DFT-r2SCAN gives Pb2(CO3)Cl2 in P4/mbm an energy above hull of 0.0 meV/atom, a cohesive energy of 4.52 eV/atom, a density of 6.09 g/cm³ and a formation energy with spin-orbit coupling of -1.386 eV/atom. When it is measured, the density is 6.2 g/cm³ (phosgenite).